Calculated properties

Formula  Method  Memory window [V]  Log10 of the retention time in s  Log10 of the erase time in s
threefold F beside Sn in HfO2, 5 nm on 3.4 nm of SiO2  HSE06 defect levels and relaxation energies in a Poisson and trap-rate device model  3.92  6.83  -1.08